Computed values

Q: What does PBE0-D3(BJ)//ωB97X-D3(BJ) give for gaseous RhF4⁺ (singlet, cation of: rhodium tetrafluoride) (remark: a ground state's spin is unsure)?
A: The ΔE(singlet → triplet) excluding zero-point energy is 0.09 eV.

Task: estimate the HSE06 hybrid DFT result for As on the Al site in normal spinel magnesium aluminum oxide.
Answer: d_NN(As–O) at q = +2 1.83 Å, As off-site displacement, q = +2 0.00 Å, d_NN(As–O) at q = 0 2.09 Å, As off-site displacement, q = 0 0.00 Å, d_NN(As–O) at q = -2 2.14 Å and As off-site displacement, q = -2 0.01 Å

Q: What does r2SCAN meta-GGA give for an In atom (bonded to 5 O and 1 H; to 6 O without the defect; 2.09 Å from the defect) at an O vacancy holding two H (charge 0; as two H on metals; the missing O was bonded to 4 In; nearest metals In at 1.9 Å, In at 2.4 Å, In at 2.6 Å, In at 3.5 Å and In at 3.6 Å) in amorphous In-Ga-Zn-O (In:Ga:Zn = 2:1:1) (remark: such values missed their lab check, which had only other elements; a learned potential made the glass; includes a lasting rearrangement of the glass)?
A: The C_Q(¹¹⁵In) is -293 MHz and the asymmetry parameter η of the electric field gradient tensor is 0.77.

Task: estimate the RPBE on rescaled r²SCAN geometries result for H in an interstitial position in iridium (Fm-3m) (other low-energy H position, CN = 4 (Ir), 1.67 Å to the nearest regular Ir lattice site) (remark: not checked against measurements).
Answer: relative energy E_rel with respect to the site most favoured by r2SCAN (H with 6 neighbouring Ir, no zero-point correction) 0.21 eV

Task: estimate the r²SCAN+rVV10//rev-vdW-DF2 result for *SiH2F2 → *SiH2F + *F over Mo(111) (remark: not checked against measurements).
Answer: reaction energy relative to isolated adsorbed species, without coadsorbate interactions -1.24 eV

Task: estimate the r²SCAN+rVV10 result for a free-standing (201) film of 8 cation layers cut from antipolar orthorhombic (Pbca) HfO2 (indexed on a 10.0 × 5.2 × 5.0 Å cell, bare) (remark: the same calculation in HSE06 missed its lab check; the k-mesh can miss a band edge).
Answer: IP (bulk VBM, average of both sides) 6.53 eV

Q: What does transition-state theory on r²SCAN+rVV10 give for the reaction [C6H5N]H* + Ru(EtCp)2 → [C6H5N]Ru(EtCp)* + EtCpH (Ru(EtCp)2 = bis(ethylcyclopentadienyl)ruthenium) at a full inhibitor layer of aniline (bound by aniline + OH* → C6H6N* + H2O; 2.7 per nm²) on amorphous TiO2 film surface with an areal OH density of 4.1/nm² (in-plane cell area 1.46 nm², pressure of the gas 10 Pa) (remark: not checked against measurements; an unconfirmed saddle; one patch of a glass that a learned potential made; the separated products may be too high; with estimated vibrations)?
A: The log10 of the net rate per site in s⁻¹ at 150 °C, ignoring competing reactions is -18.4, the log10 of the net rate per site in s⁻¹ at 250 °C, ignoring competing reactions is -15.2 and the log10 of the net rate per site in s⁻¹ at 350 °C, ignoring competing reactions is -13.0.

Task: estimate the ωB97M-V/SMD//B3LYP-D4 result for the second transition state in the aqueous cleavage of the Si-N bond of Si(NH2)2F-NHSiH3 (a cluster model of silicon nitride) by HO2⁻ (keeping its O-O bond) (3 further explicit waters, etchant at 1 mol/L, associative path; at this point: H transfer).
Answer: Wiberg bond order (WBO) of the silicon–nitrogen bond to the leaving group 0.47, IAO atomic charge at the Si centre 1.77 e and leaving N atom charge (IAO) -1.06 e